First-principles data

PbPd2O3 (space group Cmmm) (at 4 GPa) was studied in SCAN, where its density of electronic states g(E) within roughly 0.2 eV on either side of the Fermi level equals 0.499 states/eV per atom.

Within AM05, B2 RhAl is found to have a density of electronic states g(E) within roughly 0.2 eV on either side of the Fermi level of 0.262 states/eV per atom and a ⟨vF⟩ of 5.787 10⁵ m/s.

Within DFT (LDA), LaHfPt2 (space group Amm2) is found to have a density of electronic states g(E) within roughly 0.2 eV on either side of the Fermi level of 0.618 states/eV per atom and a ⟨vF⟩ of 4.430 10⁵ m/s.

Li2FeCuO4 (space group I-4m2) was studied in DFT (r2SCAN), where its density of electronic states g(E) within roughly 0.2 eV on either side of the Fermi level equals 0.248 states/eV per atom, its spin polarization near the Fermi level equals -9.60 % and its maximum atom-resolved spin moment equals 3.464 μ_B.